First-principles data

According to r2SCAN, Cu4Zn3 [Immm, No. 71] has a shortest Cu–Zn distance of 2.54 Å.
According to r2SCAN, Fe4Rh2GaSi [P-4m2, No. 115] has a shortest Fe–Rh distance of 2.49 Å, a shortest Rh–Si distance of 2.49 Å, a closest Fe–Fe contact distance of 2.51 Å and a shortest Fe–Ga distance of 2.54 Å.
At the r2SCAN level, MgPt9Sn2 [P4/mmm] shows a shortest Mg–Pt distance of 2.78 Å, a closest Pt–Pt contact distance of 2.78 Å and a shortest Pt–Sn distance of 2.82 Å.
At the r²SCAN+U level, Na2SrNpF8 [I-4m2, No. 119] shows a shortest Np–F distance of 2.28 Å, a shortest Na–F distance of 2.45 Å and a shortest Sr–F distance of 2.47 Å.
According to r2SCAN, HgTiTeO6 [P-31c, No. 163] has a shortest Te–O distance of 1.93 Å, a shortest Ti–O distance of 1.97 Å and a shortest Hg–O distance of 2.39 Å.
According to r2SCAN, Pd5Sb [C2/m, No. 12] has a shortest Pd–Sb distance of 2.76 Å and a closest Pd–Pd contact distance of 2.77 Å.
At the r2SCAN level, Sc2FeIn [P4/mmm] shows a shortest Sc–Fe distance of 2.79 Å and a shortest Sc–In distance of 3.10 Å.
At the r²SCAN+rVV10 level, C8H14ClNO [P2_1, No. 4] shows a shortest H–O distance of 0.98 Å, a shortest H–N distance of 1.04 Å, a shortest C–H distance of 1.08 Å, a closest C–C contact distance of 1.39 Å and a shortest H–Cl distance of 2.12 Å.